Simulation summary

With LAK, we obtain for 33R-silicon carbide (ε_biax = +1.5% in the (0001) plane) a calculated direct band gap of 3.995 eV. In experiments on unstrained SiC (3C, F-43m), the smallest direct gap is 5.8 eV (X5v-X1c critical point transition, assigned with band calculation, reflectivity).
With PET-OMAD-S (machine-learned potential), we obtain for InGaN2 (P3m1, no. 156) (-2% [0001] uniaxial strain) a strain energy of 4.271 meV atom⁻¹ and a uniaxial stress (tension positive) of -4.975 GPa.
Calculations on In3AlN3Sb (P3m1) with GGA-PBEsol yield a mean atomic volume of 18.1 Å3/atom.
Calculations on VClBr3 (Pmn21, no. 31) with rVV10 yield a mean atomic volume of 31.4 Å3/atom.
Calculations on BaRu (P63/mmc, no. 194) with TM yield a mean atomic volume of 29.2 Å3/atom.
With LDA, we obtain for antimony selenobromide (Cmc21, no. 36) a mean atomic volume of 28.2 Å3/atom.
Calculations on rubidium hexafluorotantalate (Fm-3m, no. 225) with B3PW91 yield a calculated direct band gap of 8.861 eV.
Calculations on LiCuZnSnS2Se2 (P1, no. 1) with LDA (remark: doubtful: it includes the strain energy of another functional's geometry) yield a ΔH_mix relative to Cu2ZnSnS2Se2 (C2) and Li2ZnSnS2Se2 (C2) of 1.622 meV atom⁻¹.
With rMGGAC, we obtain for MgCdGe2As4 (I-4, no. 82) a CBM effective mass of 0.12 m_0.
Calculations on In3GaBi4 (I-42m, no. 121) with GGA-PBEsol yield a ΔEf of 0.06 eV atom⁻¹.
With r²SCAN, we obtain for bismuth indate (R-3, no. 148) an a-axis lattice constant of 5.831 Å, a c lattice constant of 14.60 Å, a calculated density of 8.616 g/cc, an average distance from each atom to its closest neighbor of 2.188 Å and an average distance from O to its 4 nearest neighbors of 2.288 Å.
With LDA, we obtain for Ge2S3Se (Pm, no. 6) (ε_biax = +2% in the (100) plane) (remark: without LO-TO splitting) a top zone-centre optical mode of 361 cm-1.
Calculations on Cd5ZnS4Te2 (P3m1, no. 156) with HSE yield a calculated direct band gap of 0.678 eV.
With r²SCAN, we obtain for Y2Fe4Si3Ge (Amm2, no. 38) (ε_biax = -2.4% in the (001) plane) an average DOS within approximately ±0.2 eV of the Fermi level of 0.966 states/eV per atom, a strain energy of 15.29 meV atom⁻¹ and a mean biaxial stress (tension positive) of -6.515 GPa.
With r²SCAN, we obtain for Sb6O8S (R-3, no. 148) a calculated energy gap of 2.30 eV.
With HSE, we obtain for InScAl3N5 (R3m) (-1.2% uniaxial strain along [0001]) a calculated energy gap of 2.85 eV.